Simulation summary

ordered Ba0.5Sr0.5ZrO3 (P4/mmm), -0.8% uniaxial strain along [100]
functional: DFT (PBEsol)
CBM effective mass: 0.49 m_e